AlN, point defect Na_Al, charge +1, spin 3/2, about C3v symmetry, nucleus: Al with 4 N at 1.87 to 1.91 Å, 1.91 Å from the atom with the most spin, mean of 3 alike by PBEsol on HSE06 geometries → quadrupole coupling constant C_Q(²⁷Al) 5.05 MHz, net spin within the atom's Voronoi cell 0.003 electrons